DFT results

formula & symmetry & case & functional & remark & result & expt. \\
\hline
trigonal caesium tellurite & No. 143 & Bi_{Te} center, on 1 of 6 sublattice sites & DD-r²SCANH & doubtful & theoretical maximum gap around the Fermi energy 3.407 eV & - \\
orthorhombic K₂MnSe₂ & No. 72 & neutral V_{K} center, 30-site supercell & DFT-PBEsol & not the ground state & theoretical maximum gap around the Fermi energy 0.659 eV; theoretical energy gap between occupied and unoccupied states 0.000 eV & - \\
monoclinic KHO & No. 14 & neutral Heᵢ center, 24-site supercell & DSH & - & theoretical maximum gap around the Fermi energy 8.489 eV; theoretical energy gap between occupied and unoccupied states 8.489 eV & - \\
hexagonal InGaO3 & P63/mmc & - & r²SCAN0 & - & theoretical maximum gap around the Fermi energy 4.374 eV; theoretical energy gap between occupied and unoccupied states 4.374 eV & InGaO3 (β-Ga2O3 type, C2/m): band gap 3.3 eV (approximate) \\